DFT results

Within r2SCAN+rVV10 with HSE06 band edges, cubic GaN(111)A with a trigonal Tm2O2S(0001) overlayer (remark: 4f levels left out) is found to have a valence offset (film less substrate) of 0.90 eV and a conduction offset (film less substrate) of 2.03 eV. Within r2SCAN+rVV10 with HSE06 band edges, half-Heusler NbFeSb(110) with a cubic PbSe(110) overlayer (remark: this method missed its lab check) is found to have a valence offset (film less substrate) of -0.07 eV and a conduction offset (film less substrate) of -1.17 eV. rhombohedral Bi2Te3(0001) with a wurtz-stannite Cu2MgSiS4(010) overlayer was studied in r2SCAN+rVV10 with HSE06 band edges, where its valence offset (film less substrate) equals -0.70 eV and its conduction offset (film less substrate) equals 2.33 eV. tetragonal CuGaS2(101) with a tetragonal ZnGeP2(101) overlayer, coincidence cell 2 was studied in r2SCAN+rVV10 with dielectric-dependent hybrid r2SCAN band edges (remark: this method missed its lab check), where its valence offset (film less substrate) equals 0.45 eV and its conduction offset (film less substrate) equals 0.04 eV. Within r2SCAN+rVV10 with HSE06 band edges, orthorhombic GeSe(001) with a cubic PbSe(110) overlayer (remark: this method missed its lab check) is found to have a valence offset (film less substrate) of -0.11 eV and a conduction offset (film less substrate) of -1.28 eV. cubic MgSe(100) with a cubic ZnGa2O4(100) overlayer was studied in r2SCAN+rVV10 with HSE06 band edges (remark: this method missed its lab check), where its valence offset (film less substrate) equals -2.65 eV and its conduction offset (film less substrate) equals -0.77 eV. hexagonal WS2(0001) with a cubic GaN(111)A overlayer was studied in r2SCAN+rVV10 with HSE06 band edges, where its valence offset (film less substrate) equals -0.28 eV and its conduction offset (film less substrate) equals 1.23 eV. tetragonal SnO(001) with a cubic CsPbCl3(100) overlayer was studied in r2SCAN+rVV10 with HSE06 band edges (remark: this method missed its lab check), where its valence offset (film less substrate) equals -0.16 eV and its conduction offset (film less substrate) equals 0.94 eV. Within r2SCAN+rVV10 with HSE06 band edges, hexagonal MgTe(10-10) with a cubic C(111) overlayer (remark: this method missed its lab check) is found to have a valence offset (film less substrate) of -0.67 eV and a conduction offset (film less substrate) of 1.52 eV. hexagonal MoSe2(0001) with an orthorhombic BaTiO3(100) overlayer was studied in r2SCAN+rVV10 with HSE06 band edges, where its valence offset (film less substrate) equals -1.73 eV and its conduction offset (film less substrate) equals 0.40 eV. tetragonal InGaAs2(001) [zincblende (100)] with a cubic CuBr(100) overlayer, coincidence cell 3 was studied in HSE06 (remark: not checked against measurements), where its valence offset (film less substrate) equals 0.18 eV. Within r2SCAN+rVV10 with HSE06 band edges, P4mm BaTiO3(210) on I-42d CuAlTe2(110) is found to have a valence offset (film less substrate) of -2.46 eV and a conduction offset (film less substrate) of -1.29 eV.